Ta<sub>5</sub>W<sub>3</sub>N<sub>8</sub> [C2/m]
functional: MACE-MPA-0 (machine-learned potential)
remark: doubtful
mixing energy relative to WN and TaN in the P63mc structure: -2.806 meV per atom

Ta<sub>3</sub>W<sub>5</sub>N<sub>8</sub> [C2/m]
functional: r2SCAN
remark: doubtful
mixing energy relative to WN and TaN in the P63mc structure: -11.78 meV per atom